Simulation summary

tetragonal Cr4 Ga1 Zn1 [P4/nmm] was studied in PET-OMat-S (machine-learned potential) (remark: not the ground state), where its second-order elastic constant C44 equals 67.53 GPa, its VRH Poisson's ratio equals 0.148, its longitudinal sound velocity vl (polycrystalline) equals 4.826 km/s, its polycrystalline shear wave velocity equals 3.101 km/s and its Debye temperature from elastic constants equals 433.2 K.

Within hybrid DFT (HSE06), CrIr7 [Fm-3m] is found to have a second-order elastic constant C44 of 298.4 GPa, a maximum atom-resolved spin moment of 3.060 Bohr magnetons, a VRH Poisson's ratio of 0.215, a longitudinal sound velocity vl (polycrystalline) of 5.732 km/s, a polycrystalline shear wave velocity of 3.453 km/s and a Debye temperature from elastic constants of 472.8 K.

tetragonal Ga4 In1 Ir1 La1 [P4/mmm] was studied in SevenNet-l3i5 (machine-learned potential), where its second-order elastic constant C44 equals 27.07 GPa, its VRH Poisson's ratio equals 0.340, its longitudinal sound velocity vl (polycrystalline) equals 3.815 km/s, its polycrystalline shear wave velocity equals 1.878 km/s and its Debye temperature from elastic constants equals 228.9 K.

trigonal ordered Sr0.5Ca0.5AuSn [P-3m1] was studied in PET-OMat-S (machine-learned potential), where its second-order elastic constant C44 equals 21.63 GPa, its VRH Poisson's ratio equals 0.261, its longitudinal sound velocity vl (polycrystalline) equals 3.251 km/s, its polycrystalline shear wave velocity equals 1.850 km/s and its Debye temperature from elastic constants equals 206.6 K.

rhombohedral Lu1 O6 Sb1 Zn2 [R3] was studied in MACE-MPA-0 (machine-learned potential), where its second-order elastic constant C44 equals 69.73 GPa, its VRH Poisson's ratio equals 0.112, its longitudinal sound velocity vl (polycrystalline) equals 4.495 km/s, its polycrystalline shear wave velocity equals 2.972 km/s and its Debye temperature from elastic constants equals 421.6 K.

Within DFT (PBEsol), FePd6Cu [P4/mmm] is found to have a second-order elastic constant C44 of 99.64 GPa, a VRH Poisson's ratio of 0.343, a longitudinal sound velocity vl (polycrystalline) of 5.059 km/s, a polycrystalline shear wave velocity of 2.474 km/s and a Debye temperature from elastic constants of 344.2 K.

tetragonal Ce1 Co1 Ir1 Si2 [I-4m2] was studied in MACE-MPA-0 (machine-learned potential), where its second-order elastic constant C44 equals 85.19 GPa, its VRH Poisson's ratio equals 0.275, its longitudinal sound velocity vl (polycrystalline) equals 5.182 km/s, its polycrystalline shear wave velocity equals 2.889 km/s and its Debye temperature from elastic constants equals 377.9 K.

rhombohedral Al3 As7 Ga3 In1 [R3m] was studied in PET-OMAD-S (machine-learned potential), where its second-order elastic constant C44 equals 29.63 GPa, its VRH Poisson's ratio equals 0.273, its empirically estimated Vickers hardness equals 5.109 GPa, its longitudinal sound velocity vl (polycrystalline) equals 4.809 km/s, its polycrystalline shear wave velocity equals 2.689 km/s and its Debye temperature from elastic constants equals 310.9 K.

trigonal O1 Rb6 Se2 [P-3m1] was studied in MACE-MPA-0 (machine-learned potential), where its second-order elastic constant C44 equals 7.08 GPa, its VRH Poisson's ratio equals 0.242, its longitudinal sound velocity vl (polycrystalline) equals 2.656 km/s, its polycrystalline shear wave velocity equals 1.549 km/s and its Debye temperature from elastic constants equals 157.4 K.

Within PET-OMat-S (machine-learned potential), tetragonal Co1 Nb5 Zn4 [P4/mmm] is found to have a second-order elastic constant C44 of 101.6 GPa, a VRH Poisson's ratio of 0.351, a longitudinal sound velocity vl (polycrystalline) of 4.912 km/s, a polycrystalline shear wave velocity of 2.352 km/s and a Debye temperature from elastic constants of 313.3 K.

Mn2FeNi2CoAl2 [P-4m2] was studied in PET-OMat-S (machine-learned potential), where its second-order elastic constant C44 equals 134.9 GPa, its VRH Poisson's ratio equals 0.293, its longitudinal sound velocity vl (polycrystalline) equals 6.458 km/s, its polycrystalline shear wave velocity equals 3.494 km/s and its Debye temperature from elastic constants equals 510.0 K.

cubic C1 Te2 [Pa-3] was studied in rVV10, where its second-order elastic constant C44 equals 3.71 GPa and its VRH Poisson's ratio equals 0.357.

tetragonal Ba2 O1 Sn2 Y2 [I4/mmm] was studied in MACE-MPA-0+D3(BJ) (machine-learned potential), where its second-order elastic constant C44 equals 19.40 GPa, its VRH Poisson's ratio equals 0.239, its longitudinal sound velocity vl (polycrystalline) equals 3.747 km/s, its polycrystalline shear wave velocity equals 2.194 km/s and its Debye temperature from elastic constants equals 234.6 K.

tetragonal Au2 Lu3 Pt1 [P4/mmm] was studied in MACE-MPA-0 (machine-learned potential), where its second-order elastic constant C44 equals 41.34 GPa, its VRH Poisson's ratio equals 0.314, its longitudinal sound velocity vl (polycrystalline) equals 3.268 km/s, its polycrystalline shear wave velocity equals 1.704 km/s and its Debye temperature from elastic constants equals 204.7 K.

Within PET-OMAD-S (machine-learned potential), tetragonal Cu2 Ge1 Mg1 Se4 [I-4] is found to have a second-order elastic constant C44 of 31.54 GPa, a VRH Poisson's ratio of 0.335, a longitudinal sound velocity vl (polycrystalline) of 4.277 km/s, a polycrystalline shear wave velocity of 2.129 km/s and a Debye temperature from elastic constants of 252.9 K.

Within SevenNet-l3i5 (machine-learned potential), rhombohedral F6 Ga1 Ru1 [R-3] is found to have a second-order elastic constant C44 of 51.29 GPa, a VRH Poisson's ratio of 0.177, a longitudinal sound velocity vl (polycrystalline) of 4.115 km/s, a polycrystalline shear wave velocity of 2.576 km/s and a Debye temperature from elastic constants of 361.3 K.

Within PET-MAD-S 1.6 (machine-learned potential), Zr4RuAlC2 [P-6m2] is found to have a second-order elastic constant C44 of 69.08 GPa, a VRH Poisson's ratio of 0.243, a longitudinal sound velocity vl (polycrystalline) of 6.260 km/s, a polycrystalline shear wave velocity of 3.646 km/s and a Debye temperature from elastic constants of 472.6 K.

rhombohedral Al1 As2 B4 N3 [R3m] was studied in PET-MAD-S 1.6 (machine-learned potential), where its second-order elastic constant C44 equals 85.50 GPa, its VRH Poisson's ratio equals 0.348, its longitudinal sound velocity vl (polycrystalline) equals 7.914 km/s, its polycrystalline shear wave velocity equals 3.816 km/s and its Debye temperature from elastic constants equals 593.0 K.

tetragonal As2 Ni1 Sr1 W1 [I-4m2] was studied in MACE-MPA-0 (machine-learned potential), where its second-order elastic constant C44 equals 17.58 GPa, its VRH Poisson's ratio equals 0.353, its longitudinal sound velocity vl (polycrystalline) equals 3.676 km/s, its polycrystalline shear wave velocity equals 1.752 km/s and its Debye temperature from elastic constants equals 214.9 K.

tetragonal Ga2 Mn2 Y1 [I4/mmm] was studied in MACE-MPA-0 (machine-learned potential) (remark: not the ground state), where its second-order elastic constant C44 equals 53.28 GPa and its VRH Poisson's ratio equals 0.322.

Within SevenNet-0 (machine-learned potential), tetragonal C1 Co2 Rh1 Zn1 [P4/mmm] is found to have a second-order elastic constant C44 of 40.99 GPa, a VRH Poisson's ratio of 0.350, a longitudinal sound velocity vl (polycrystalline) of 5.780 km/s, a polycrystalline shear wave velocity of 2.776 km/s and a Debye temperature from elastic constants of 414.7 K.

rhombohedral F6 Ra1 Sn1 [R-3] was studied in PET-MAD-S 1.6+D3(BJ) (machine-learned potential), where its second-order elastic constant C44 equals 11.59 GPa, its VRH Poisson's ratio equals 0.294, its longitudinal sound velocity vl (polycrystalline) equals 3.460 km/s, its polycrystalline shear wave velocity equals 1.870 km/s and its Debye temperature from elastic constants equals 251.0 K.

Within PET-OMAD-S (machine-learned potential), rhombohedral C2 N2 Ti3 W1 [R-3m] is found to have a second-order elastic constant C44 of 197.2 GPa, a VRH Poisson's ratio of 0.247, a longitudinal sound velocity vl (polycrystalline) of 7.781 km/s, a polycrystalline shear wave velocity of 4.508 km/s and a Debye temperature from elastic constants of 699.3 K.

PtSi [P63/mmc] (on the lattice of PtGe) was studied in PET-OMat-S (machine-learned potential), where its second-order elastic constant C44 equals 26.78 GPa, its VRH Poisson's ratio equals 0.322, its longitudinal sound velocity vl (polycrystalline) equals 3.914 km/s, its polycrystalline shear wave velocity equals 2.006 km/s and its Debye temperature from elastic constants equals 256.7 K.